Task: estimate the HSE06 result for BaZrN<sub>2</sub> (space group P4/nmm) (uniaxially strained by -1.5% along [001]).
Answer: average transverse strain 0.398 %